olivine-type calcium orthogermanate / derived from HSE06, and from the study of self-trapping (r²SCAN, with the carrier's self-interaction removed), with any spin-orbit correction / calculated band gap, with any spin-orbit shift, less the depth of the self-trapped hole's level 3.42 eV